Sb3AsSe6 in P21/m, #11, isolated sheet, 1-layer
functional: HSE06+D3
energy of cleavage: 0.34 J/m²

Zr2Pt3PdSi4 in P-4m2, #115
functional: vdW-DF3-opt2
mean density of states in a window of roughly ±0.4 eV centred on EF: 0.422 states/eV per atom

CoPtZn2 in Fm-3m, #225
functional: GGA-PBEsol
volume: 12.7 Å³ per atom

CdC4N2H4Cl2 in C2/m
functional: HSE
calculated E_gap: 3.98 eV

Ti2MoPt in P4/mmm
functional: GGA-PBEsol
mean density of states in a window of roughly ±0.4 eV centred on EF: 0.705 states/eV per atom

Ti3S in Cmcm, #63, (110) surface, 9.4 Å thick layer
functional: HSE12
calculated E_gap: 0.00 eV
measured: bulk Ti3S (phase not stated): band gap 0 eV (metallic, no gap)

Ba5Cr5O14 in P-3m1, #164, O-site As (2-fold site), 1/14 substitution
functional: GGA-PBEsol
remark: not the ground state
substitution energy: 4.51 eV

NaCaLaF6 in P3, #143, neutral F vacancy (next to 1 Ca, 8 F, 2 La and 1 Na), 27-atom cell, chemical potentials of the pure elements
functional: SevenNet-0 (machine-learned potential)
E_form: 5.82 eV

TaAg8 in I4/mmm, #139
functional: PET-OMAD-S (machine-learned potential)
shear modulus (VRH average): 31.19 GPa
isotropic Young's modulus in the Voigt–Reuss–Hill (VRH) scheme: 86.41 GPa
elastic stiffness constant C11: 169.7 GPa
elastic stiffness constant C12: 82.27 GPa
elastic stiffness constant C13: 121.2 GPa
elastic stiffness constant C33: 142.2 GPa

Fe11Si5 in Pm-3m
functional: r²SCAN
mean density of states in a window of roughly ±0.4 eV centred on EF: 0.718 states/eV per atom
near-EF spin polarization: -11.29 %
highest spin moment of any atom: 2.832 Bohr magnetons

HfZr3S8 in P2/m, #10
functional: HSE03
calculated E_gap: 1.49 eV

Ir2Pd2Co3NiSi4 in Fmm2, #42
functional: GGA-PBEsol
incompressibility: 242 GPa

V4N3 in Fmmm, #69
functional: r²SCAN
mean density of states in a window of roughly ±0.4 eV centred on EF: 0.608 states/eV per atom

YbPb in P4/mmm, #123, (110) surface, 12.5 Å thick layer
functional: r2SCAN+SOC
remark: doubtful: it includes the strain energy of another functional's geometry
surface energy σ: 0.60 J/m²

GeSeTe in P21/m, #11, isolated sheet, 2-layer-thick film
functional: r2SCAN+rVV10
work function φ: 4.60 eV

ScOF in P41212, #92
functional: DD-r2SCANH
calculated largest gap near EF: 7.793 eV
calculated occupied-unoccupied gap: 7.793 eV